First-principles data

adsorbed N(CH3)2 on tetragonal MoSi2(112) (Si termination, Si precoverage 14.5 nm⁻²), 1.65 nm² of surface per periodic cell by rev-vdW-DF2 (remark: the surface itself rearranges; the search may have missed a lower arrangement of the layer) => adsorbate net charge from Bader charge analysis -0.70 e, ΔΦ_ads -0.27 eV, upper end of the adsorbate's harmonic vibrational spectrum 2998 cm^-1